{"compound": "In2CuKS4", "space_group": "I-42m", "method": "r²SCAN+rVV10", "volume [Å³ per atom]": 25}
{"compound": "3R-CuLaO2", "method": "r2SCAN", "density [g/cm³]": 5.38, "energy above competing phases [meV/atom]": 19, "cohesive energy [eV/atom]": 5.87}